1. beta-Ga2O3 [C2/m], Ca on Ga's site next to F on O's site, in its lowest form at each charge: r2SCAN meta-GGA (remark: not checked against measurements) V<sub>rel</sub> (q = 0) 12.6 Å3, rate of change of formation energy with (001) in-plane biaxial tensile strain at charge 0 -224 meV/%, dE_f/dε (uniaxial stress ∥ [100], tensile ε > 0, q = 0) -50 meV/%